## otherwise clean InN(10-10) surface, reaction NH2* + H* → NH* + H2(g) (elimination from an adsorbed fragment; the group's H leaves with the other site's H, and its N atom bonds to that site) at two bonded surface atoms (In-NH2 and N-H), 1.61 nm² cell
transition-state theory on r2SCAN+rVV10 results
remark: not checked against measurements; a higher saddle may lie on the way; the surface rearranged as it relaxed
log₁₀ of the first-order rate constant for barrier crossing at 400 °C, in s⁻¹: -15.7
log₁₀ of the first-order rate constant for barrier crossing at 550 °C, in s⁻¹: -10.5
log₁₀ of the first-order rate constant for barrier crossing at 700 °C, in s⁻¹: -6.8

## SiO2(101) (α-cristobalite) with 2.4 trimethylsiloxy groups and 2.4 OH per nm², reaction O-H* + WF6 → O-WF5* + HF (first ligand exchange), 1.63 nm² cell
transition-state theory on HSE06-D3(BJ)//r2SCAN+rVV10 results
remark: r2SCAN+rVV10 missed its lab check on barriers
log10 of the rate constant (s⁻¹) for reaction from the adsorbed state at 300 °C: 2.1
log10 of the rate constant (s⁻¹) for reaction from the adsorbed state at 400 °C: 3.5

## β-Si3N4(0001) with NH2 and NH coverages of 6.0 and 6.0 nm⁻², etch step (*N)2(*NH)Si(CH3) + HF(g) + H2O(g) → (*N)2SiF(CH3)···*NH2 + H2O(g) (HF adding across the Si-N back bond (to *NH), with H2O as the proton's relay), 1.50 nm² cell
transition-state theory on rev-vdW-DF2//r2SCAN+rVV10 results
remark: r2SCAN+rVV10 missed its lab check on barriers; a proton is already shared or passed in the adsorbed state; the products lie above the transition state
log10 of the rate constant in s⁻¹ for reaction from the adsorbed state at 25 °C: -11.6
log10 of the rate constant in s⁻¹ for reaction from the adsorbed state at 250 °C: -1.6
log10 of the rate constant in s⁻¹ for reaction from the adsorbed state at 600 °C: 3.7

## hydroxylated monoclinic HfO2(-111), with 2.3 terminal OH and 2.3 bridging OH per nm², reaction W(CO)6 → W(CO)5* + CO (neutral ligand's displacement), 1.31 nm² cell
transition-state theory on ωB97M-V//r2SCAN+rVV10 results
remark: not checked against measurements; a more strongly bound state lies off this path; the barrier may be largely the molecule's release from another site
log10 of the rate constant in s⁻¹ from the adsorbed state at 100 °C: -7.1
log10 of the rate constant in s⁻¹ from the adsorbed state at 200 °C: -2.9
log10 of the rate constant in s⁻¹ from the adsorbed state at 300 °C: -0.2
log10 of the rate constant in s⁻¹ from the adsorbed state at 400 °C: 1.8